Task: estimate the r2SCAN+rVV10 result for the band of the Si-H stretch of SiH bonded to two Si (one mode per cell) at the reacting site after the step Cl* + H* → HCl(g) (with both atoms from the first of two neighbouring top atoms that aren't dimerised (SiH-Cl and SiH-H); each site atom also has an outer H) on Si (001) (2×1 phase, H-capped elsewhere) (cell covering 2.4 square nanometres) (remark: not checked against measurements; this method's intensities are noisy on Si and Ge, and weak ones by twofold or more; the product may have lower forms).
Answer: per-cell infrared absorption intensity for light polarized normal to the surface 14 km/mol